DFT results

## SnGe2Si (space group I-42d, #122)
DFT-r2SCAN results
hole polaron coupling constant (Froehlich alpha): 0.016
h⁺ polaron binding energy: 0.30 meV
average longitudinal optical (LO) phonon energy: 18 meV

## C2H6SeSCl2 (space group P2_1, #4)
r2SCAN+rVV10 and r2SCAN results
hole polaron coupling constant (Froehlich alpha): 9.10
average longitudinal optical (LO) phonon energy: 22 meV

## ZrGe2O6 (space group P-31m, #162)
DFT-r2SCAN results
hole polaron coupling constant (Froehlich alpha): 4.23
h⁺ polaron binding energy: 376 meV
average longitudinal optical (LO) phonon energy: 84 meV

## Sr2CaS3 (strontium calcium sulfide) (space group Immm, #71)
r2SCAN+rVV10 and r2SCAN results
hole polaron coupling constant (Froehlich alpha): 2.29
h⁺ polaron binding energy: 89 meV
h⁺ polaron eff. mass: 1.4 mₑ
average longitudinal optical (LO) phonon energy: 38 meV

## Ca2BN2F (space group Pnma, #62)
DFT-r2SCAN results
hole polaron coupling constant (Froehlich alpha): 3.30
h⁺ polaron binding energy: 204 meV
h⁺ polaron eff. mass: 2.7 mₑ
average longitudinal optical (LO) phonon energy: 59 meV

## Rb2UO2Cl4·2H2O (space group P-1, #2)
DFT-r2SCAN results
hole polaron coupling constant (Froehlich alpha): 9.46
average longitudinal optical (LO) phonon energy: 27 meV

## SrCu2SiS4 (space group I-42m, #121)
DFT-r2SCAN results
hole polaron coupling constant (Froehlich alpha): 1.12
h⁺ polaron binding energy: 36 meV
h⁺ polaron eff. mass: 0.93 mₑ
average longitudinal optical (LO) phonon energy: 32 meV

## BaSrSi4O4N4 (space group P1, #1)
DFT-r2SCAN results
hole polaron coupling constant (Froehlich alpha): 6.80
average longitudinal optical (LO) phonon energy: 53 meV

## K3SbS4 (space group I-43m, #217)
r2SCAN+rVV10 and r2SCAN results
hole polaron coupling constant (Froehlich alpha): 4.17
h⁺ polaron binding energy: 103 meV
h⁺ polaron eff. mass: 5.0 mₑ
average longitudinal optical (LO) phonon energy: 23 meV

## Rb2MgH4 (space group Pnma)
DFT-r2SCAN results
hole polaron coupling constant (Froehlich alpha): 7.85
average longitudinal optical (LO) phonon energy: 54 meV

## Rb2Zr3OF12 (space group R-3m, #166)
DFT-r2SCAN results
hole polaron coupling constant (Froehlich alpha): 29.8
average longitudinal optical (LO) phonon energy: 48 meV